Calculations on monoclinic Ba6Ge4InZn3 (C2) with DFT (r2SCAN) yield an average distance from Zn to its 3 nearest neighbors of 2.599 angstrom and an average distance from In to its 3 nearest neighbors of 2.720 angstrom. With DFT (r2SCAN), we obtain for monoclinic Au2Sc3Zn4 (C2/m) an average distance from Zn to its 3 nearest neighbors of 2.531 angstrom. Calculations on NaBe2Zn2P3 (C2/m) with DFT (PBEsol) yield an average distance from Zn to its 3 nearest neighbors of 2.296 angstrom.